1. O dangling bond (backed by three Hf) near the interface of amorphous HfO2 on monolayer MoS2, 1.5 Å into the amorphous HfO2 from interface 2: HISS (remark: one site in one model; shallow levels aren't counted; the defect moves or rebonds away from this site) most stable charge state for EF at the valence band maximum of monolayer MoS2 1 e, stable defect charge at EC − EF = 0 in 1L MoS2 -1 e
2. S vacancy in the near-interface region of amorphous SiO2 on a single MoS2 layer, 1.5 Å into the monolayer MoS2 from interface 2, at a site bonded to 3 Mo: HISS (remark: one site in one model; shallow levels aren't counted; a nearby site is lower; the defect moves or rebonds away from this site; a broken-symmetry spin state) most stable charge state for EF at the valence band maximum of monolayer MoS2 1 e, stable defect charge at EC − EF = 0 in 1L MoS2 -2 e
3. a Mo vacancy near the interface of h-BN on monolayer MoS2, 3.1 Å into the monolayer MoS2 from interface 2, at a site bonded to 6 S: r²SCAN+rVV10 (remark: one site in one model; shallow levels aren't counted; the carrier is trapped on other atoms nearby; a broken-symmetry spin state) most stable charge state for EF at the valence band maximum of monolayer MoS2 1 e, stable defect charge at EC − EF = 0 in 1L MoS2 -2 e